Crystal & Case & Method & Remark & A_iso(¹⁷O) [MHz] & ¹⁷O hyperfine principal value (smallest in magnitude) [MHz] & Intermediate-magnitude principal value of the ¹⁷O hyperfine tensor [MHz] & ¹⁷O HFC tensor principal value of greatest magnitude [MHz] \\
\hline
amorphous InGaZnO4 with a low mass density of 5.53 g cm⁻³ & O atom (neighbours Ga at 1.88 Å (which has 4 O), Zn at 2.02 Å (4 O), Zn at 2.18 Å (6 O), In at 2.23 Å (5 O); 3.04 Å from the defect) at an O vacancy (charge +1; the missing O was bonded to 2 In and 1 Ga; nearest metals In at 2.0 Å, Ga at 2.0 Å, In at 2.7 Å, Ga at 2.9 Å and Zn at 3.3 Å) & LAK on r2SCAN geometries & not checked against measurements; a learned potential made the glass; this form is never the stable one in HSE06 & -39.2 & -24.1 & -24.3 & -69.3 \\